Simulation summary

CH<sub>3</sub>N adsorbed on the Al/Ni termination of NiAl(110) was studied in rev-vdW-DF2, where its shortest N–Al bond length between adsorbate and surface equals 1.90 Å, its shortest N–Ni bond length between adsorbate and surface equals 1.99 Å, its d(C–H) in the adsorbate equals 1.10 Å and its d(C–N) in the adsorbate equals 1.47 Å.